DFT results

r2SCAN meta-GGA predicts that tetragonal ZnGa₅Al (P4/mmm, No. 123) has a Re εr at 633 nm wavelength of -58 and an imaginary part of the dielectric function at 633 nm of 36. r2SCAN meta-GGA gives rhombohedral silver(I) orthoborate (Ag₃BO₃) (R32, No. 155) a Re εr at 633 nm wavelength of 4.7 and an imaginary part of the dielectric function at 633 nm of 3.8. r²SCAN+rVV10 predicts that orthorhombic MgBi₃ (Imm2, No. 44) has a Re εr at 633 nm wavelength of -12 and an imaginary part of the dielectric function at 633 nm of 29. r2SCAN meta-GGA predicts that tetragonal Pd₁₂Sn₃Bi (P4/mmm, No. 123) has a Re εr at 633 nm wavelength of -9.5 and an imaginary part of the dielectric function at 633 nm of 34. r2SCAN meta-GGA gives tetragonal Y₂AgGa₉ (P4/mmm, No. 123) a Re εr at 633 nm wavelength of -18 and an imaginary part of the dielectric function at 633 nm of 39. r2SCAN meta-GGA gives cubic MoNi₄Rh (F-43m, No. 216) a Re εr at 633 nm wavelength of -20 and an imaginary part of the dielectric function at 633 nm of 44. r2SCAN meta-GGA gives hexagonal BaCaPd₄Sn₂ (P-6m2, No. 187) a Re εr at 633 nm wavelength of -3.0 and an imaginary part of the dielectric function at 633 nm of 6.0. r2SCAN meta-GGA predicts that cubic HfAu₂Zn (Fm-3m, No. 225) has a Re εr at 633 nm wavelength of -1.5 and an imaginary part of the dielectric function at 633 nm of 10. r2SCAN meta-GGA gives Ti2PdN (P63/mmc) a Re εr at 633 nm wavelength of -5.8 and an imaginary part of the dielectric function at 633 nm of 19. r2SCAN meta-GGA gives tetragonal ZrNi₅Al₂ (I4/mmm, No. 139) a Re εr at 633 nm wavelength of 3.5 and an imaginary part of the dielectric function at 633 nm of 33. r2SCAN meta-GGA gives orthorhombic CaCuSn (Pnma, No. 62) a Re εr at 633 nm wavelength of 8.3 and an imaginary part of the dielectric function at 633 nm of 16. r2SCAN meta-GGA gives hexagonal Mg₄Pt₂AlGe (P-6m2, No. 187) a Re εr at 633 nm wavelength of 4.6 and an imaginary part of the dielectric function at 633 nm of 20.